When the Al3AgNiPt(11-20) surface (#156) (4.3 Å thick layer) is calculated with r2SCAN, the surface energy is 1.52 J/m2.

When the TaGeSb(100) surface (#129) (11.1 Å thick layer) is calculated with mBEEF (remark: doubtful: it includes the strain energy of another functional's geometry), the surface energy is 1.54 J/m2.

When the V2Nb2C3(001) surface (#12) (5.0 Å thick layer) is calculated with r2SCAN+SOC (remark: doubtful: it includes the strain energy of another functional's geometry), the surface energy is 2.39 J/m2.

When the Zn5Ti2Si(100) surface (#55) (13.7 Å thick layer) is calculated with MACE-MPA-0 (machine-learned potential), the surface energy is 1.71 J/m2.

When the IrB(11-20) surface (#187) (10.6 Å thick layer) is calculated with PBEsol, the surface energy is 2.55 J/m2.

We ran HSE06 on the Pb3Yb(111) surface (#221) (11.1 Å thick layer) (remark: doubtful: it includes the strain energy of another functional's geometry) and found that its surface energy is 0.45 J/m2.

When the (110) surface of TiFeCoSn (F-43m) (6.3 Å film) is calculated with LDA (remark: doubtful: it includes the strain energy of another functional's geometry), the surface energy is 2.35 J/m2.

When the FeCo(010) surface (#67) (4.0 Å thick layer) is calculated with PBEsol, the surface energy is 2.58 J/m2.

We ran HSE06 on the Ni3Mn(0001) surface (#194) (4.0 Å thick layer) (remark: doubtful: it includes the strain energy of another functional's geometry) and found that its surface energy is 1.58 J/m2.

We ran r2SCAN+rVV10 on the Al3Ni5(100) surface (#55) (4.9 Å thick layer) and found that its surface energy is 2.65 J/m2.

When the SnPt5(100) surface (#12) (8.3 Å thick layer) is calculated with HSE06 (remark: doubtful: it includes the strain energy of another functional's geometry), the surface energy is 1.82 J/m2.

We ran r2SCAN+rVV10 on the GaNiV(110) surface (#107) (15.1 Å thick layer) and found that its surface energy is 2.25 J/m2.